First-principles data

crystal & system & method & average distance between Y and the ligand's coordinating O [angstrom] & mean bond length from Y to the ligand's OH [Å] & average Y–O_w bond distance [angstrom] & number of hydrogen bonds accepted from the solute by outer-shell water molecules & number of solute–outer water hydrogen bonds with the solute as acceptor \\
\hline
aqueous [Y(HO2)3(H2O)3] complex & roughly capped square antiprismatic, singlet, ligand bound by 3 O and 3 OH, protonated at coordinated O ×3; ligand, in any protonation state: peroxide & B3LYP-D4/C-PCM with 12 explicit outer waters & 2.307 & 2.463 & 2.415 & 9 & 9 \\